Calculated properties

α-AlF3, interstitial boron atom by HSE -> d_min(B–F), q = +3 1.35 Å, d_min(B–F), q = +1 1.45 Å, d_min(B–F), q = 0 1.28 Å, d_min(B–F), q = -1 1.36 Å